Computed values

| Crystal | Space group | System | Method | Relative weight of the Wigner coherence term in κ_lat at 300 K (BTE with an ML interatomic potential) [%] | MLIP-BTE ratio of four-phonon to total scattering for heat-conducting modes at T = 300 K [%] | Cutoff MFP giving half of the total lattice thermal conductivity at 300 K by the BTE with a machine-learned force field [nm] | aa component of the lattice thermal conductivity tensor at 300 K (phonon Boltzmann equation, ML interatomic potential) [W/(m K)] | Lattice thermal conductivity along the b axis at 300 K from the Boltzmann transport equation with a machine-learning potential [W/(m K)] | MLIP-based BTE lattice thermal conductivity along c at 300 K [W/(m K)] | expt. |
|---|---|---|---|---|---|---|---|---|---|---|
| KLaTaVO6 | Pc | temperature: 300 | Boltzmann equation in PET-OMat, on a structure that the potential relaxed and DFT didn't | 28.20 | 6.4 | 15.2 | 2.03 | 2.20 | 2.18 | - |
| Cu3TaTe2Se2 | F-43m | temperature: 300 | Boltzmann equation in PET-MAD, on a structure that the potential relaxed and DFT didn't | 2.30 | 10.0 | 129.7 | 4.54 | 4.54 | 4.54 | - |
| CeHfO4 | P2/c | temperature: 300 | Boltzmann equation in PET-OMat, on a structure that the potential relaxed and DFT didn't | 9.88 | 4.0 | 10.6 | 4.64 | 3.45 | 4.65 | - |
| CsHfON | Pbca | temperature: 300 | Boltzmann equation in PET-MAD, on a structure that the potential relaxed and DFT didn't | 57.67 | 27.3 | 1.4 | 1.10 | 0.80 | 0.94 | - |
| TiNiSn | F-43m | temperature: 300 | Boltzmann equation in PET-MAD, on a structure that the potential relaxed and DFT didn't | 0.50 | 6.1 | 83.4 | 16.91 | 16.91 | 16.91 | thermal conductivity 9 W/(m K) (half-Heusler, 298 K, total, approximate), thermal conductivity 7 W/(m K) (half-Heusler, 298 K, as cast, total) |
| Be6GeO8 | F-43m | temperature: 300 | Boltzmann equation in PET-MAD, on a structure that the potential relaxed and DFT didn't | 3.39 | 2.4 | 44.1 | 21.14 | 21.14 | 21.14 | - |
| TlCuIn6Se10 | P1 | temperature: 300 | Boltzmann equation in PET-MAD, on a structure that the potential relaxed and DFT didn't | 12.93 | 14.9 | 54.6 | 0.82 | 0.64 | 0.74 | - |
| PbAl2O4 | Ama2 | temperature: 300 | Boltzmann equation in PET-MAD, on a structure that the potential relaxed and DFT didn't | 14.51 | 13.1 | 3.2 | 2.09 | 3.26 | 2.19 | - |
| NiCo2P2O8 | P21/c | temperature: 300 | Boltzmann equation in PET-OMat, on a structure that the potential relaxed and DFT didn't | 9.01 | 7.0 | 21.5 | 3.55 | 5.11 | 3.66 | - |
| CsScBr4 | P21/c | temperature: 300 | Boltzmann equation in PET-MAD, on a structure that the potential relaxed and DFT didn't | 45.31 | 16.8 | 2.5 | 0.20 | 0.44 | 0.18 | - |
| LiMgTa2O4F | P-6c2 | temperature: 300 | Boltzmann equation in PET-MAD, on a structure that the potential relaxed and DFT didn't | 4.09 | 5.7 | 41.2 | 18.79 | 18.79 | 4.04 | - |
| CdZnSi2P4 | I-4 | temperature: 300 | Boltzmann equation in PET-MAD, on a structure that the potential relaxed and DFT didn't | 0.78 | 7.7 | 283.6 | 13.18 | 13.18 | 12.07 | - |
| CdGa2SiSb4 | I-42m | temperature: 300 | Boltzmann equation in PET-MAD, on a structure that the potential relaxed and DFT didn't | 0.70 | 13.5 | 365.3 | 13.48 | 13.48 | 12.98 | - |
| BeAlAsPo | R3m | temperature: 300 | Boltzmann equation in PET-MAD, on a structure that the potential relaxed and DFT didn't | 0.00 | 11.0 | 196.5 | 52.14 | 52.14 | 36.12 | - |
| BeAlSiO3N | R-3 | temperature: 300, grain: 20 | Boltzmann equation in PET-MAD, on a structure that the potential relaxed and DFT didn't | 3.00 | 2.0 | 110.8 | 24.27 | 24.27 | 38.06 | - |
| KTa2Co2BiSb2 | P3m1 | temperature: 300 | Boltzmann equation in PET-MAD, on a structure that the potential relaxed and DFT didn't | 2.00 | 9.0 | 22.5 | 5.48 | 5.48 | 1.18 | - |